DFT results

Within optB88-vdW, hexagonal MoRu (space group P$\bar{6}$m2) is found to have a frequency of the lowest Γ-point optical mode (negative values denote imaginary frequencies) of 129.6 cm⁻¹.